Calculated properties

* niobium iron carbide (Nb4Fe2C) (space group Fd-3m): r2SCAN shortest Nb–C bond length 2.19 Å, shortest Nb–Fe bond length 2.54 Å
* Ac2NiCoO6 (space group R-3): r2SCAN+U me* 0.59 m₀